First-principles data

formula, space group, theory, Eu 5d orbital occupancy per atom, occupied Eu 5d band center relative to the valence band maximum [eV], Eu 4f orbital occupancy per atom, occupied Eu 4f band center relative to the valence band maximum [eV], H 1s orbital occupancy per atom, occupied H 1s band center relative to the valence band maximum [eV]
C8H7EuO9S, "P-1, #2", r2SCAN+rVV10, 1.1, -3.90, 6.2, -0.76, 0.5, -5.86